DFT results

[PET-OMAD-S (machine-learned potential)] IrAl3 in R-3m, -2.4% uniaxial strain along [1-100]: volume = 15.0 Å³/atom
[PBE+D3] L12 LaSn₃ in Pm3̄m (remark: doubtful): density of states within about 0.2 eV of the Fermi level = 0.560 states/eV per atom, mean Fermi velocity = 6.529 10⁵ m/s
[PBEsol] MnCoNi2 in F-43m: density of states within about 0.2 eV of the Fermi level = 1.651 states/eV per atom, mean Fermi velocity = 1.397 10⁵ m/s, spin polarisation near the Fermi level = -36.00 %, largest spin moment on one atom = 2.761 μB
[PBEsol] orthorhombic InGaAl₃P₅ in Imm2, +1.2% biaxial strain in the (010) plane: volume = 21.7 Å³/atom
[PBEsol] tetragonal Cs₂LiBiCl₆ in P4/mmm: formation energy = -1.59 eV/atom
[PET-MAD-S 1.6 (machine-learned potential)] Ta2NbWRu4 in P4mm, at 8 GPa: volume = 15.0 Å³/atom
[r2SCAN+D3(BJ)] orthorhombic CdGa₂As₂ in Cmmm, at 4 GPa (remark: doubtful): density of states within about 0.2 eV of the Fermi level = 0.357 states/eV per atom
[r2SCAN] tetragonal Y₂PtZn in P4/mmm: lowest optical phonon at the zone centre (negative if imaginary) = 86.24 cm⁻¹
[r2SCAN] orthorhombic RhCu in Pmmn (remark: doubtful: it includes the strain energy of another functional's geometry): energy relative to the P-6m2 order = -23.96 meV/atom
[r2SCAN] monoclinic ZrSi₂CGe₂ in Cm: mean distance from the Zr site to its first shell of neighbours = 2.243 Å
[PBE] monoclinic Pt₃NiSi₄ in Pm, +1% biaxial strain in the (001) plane: lattice constant a = 5.558 Å, lattice constant b = 3.607 Å, lattice constant c = 5.884 Å, density = 10.65 g/cm³, mean distance to the nearest neighbour = 2.392 Å, shortest distance from Ni to its first shell of neighbours = 2.367 Å
[GFN1-xTB (tight binding)] monoclinic Al₆P₂As₃Sb in Cm, +0.8% uniaxial strain along [001] (remark: without LO-TO splitting): highest zone-center phonon frequency = 402 cm-1
[PBE] orthorhombic KCuH₂O₂ in Amm2: density = 3.014 g/cm³, mean distance to the nearest neighbour = 1.407 Å, lattice constant a = 3.651 Å, lattice constant b = 3.742 Å, lattice constant c = 11.02 Å, mean distance from the Cu site to its first shell of neighbours = 2.020 Å
[HSE06@PBE] orthorhombic ordered ZnS₀.₅Se₀.₅ in Pmn2₁, -0.8% biaxial strain in the (010) plane: computed band gap = 2.65 eV
[PBE] cubic RuRhNiAl in F4̄3m: net magnetic moment = 0.39 μB/atom
[GFN1-xTB (tight binding)] 2H-SiC in P63mc, +0.5% uniaxial strain along [0001]: computed smallest direct gap = 4.182 eV; vs measured: unstrained SiC (cubic, F-43m): smallest direct gap 6.0 eV (300 K)
[PBE] cubic ordered Ge₀.₅Si₀.₅O₂ in F4̄3m: computed band gap = 4.07 eV
[HSE06@PBE] orthorhombic Tl₂InBr₃ in Cmmm: computed smallest direct gap = 1.736 eV
[r2SCAN] cubic HfO2 in Fm-3m: hole mass (harmonic mean over directions) = 0.714 m_e
[PBE] tetragonal BaPbZrNbO₆ in P4mm: volume = 14.4 Å³/atom
[MACE-MPA-0 (machine-learned potential)] CaSnO2S in P4/mmm: formation energy = -1.63 eV/atom
[PBEsol] trigonal Ga₆SbAs₅ in P3m1, +4.5% biaxial strain in the (11-20) plane: lattice constant a = 4.178 Å, lattice constant c = 21.02 Å, density = 4.951 g/cm³, mean distance to the nearest neighbour = 2.521 Å, shortest distance from Sb to its first shell of neighbours = 2.615 Å, longest distance from Sb to its first shell of neighbours = 2.765 Å
[PBE] monoclinic ordered Hf₀.₅Zr₀.₅N in C2/m, +2.4% biaxial strain in the (010) plane: density of states within about 0.2 eV of the Fermi level = 0.305 states/eV per atom
[PBE] orthorhombic Zr₂Ni₂ZnGe in Amm2, -2% uniaxial strain along [010]: longest distance from Zr to its first shell of neighbours = 3.332 Å, mean transverse strain = 0.560 %